Calculated properties

HfGe (space group Fm-3m) by PET-OMAD-S (machine-learned potential) => G_Hill 60.73 GPa, Young's modulus (Voigt–Reuss–Hill average) 156.2 GPa, C11 306.1 GPa, C12 29.07 GPa, C44 32.35 GPa, Poisson's ratio νH in the Hill approximation 0.286